Ba5Sn3 in I4/mcm, no. 140, (001) surface; r2SCAN; surface energy 0.53 J/m²
Na12Sr2Ca(CN2)9 in P-3m1, no. 164, (02-21) surface; r2SCAN; surface energy 0.82 J/m²